1. orthorhombic ordered Mg<sub>0.5</sub>Zn<sub>0.5</sub>Se (Pmc2<sub>1</sub>): DFT-r2SCAN isotropic average of the static dielectric tensor 7.9, average polar phonon energy 35 meV, average phonon energy 22 meV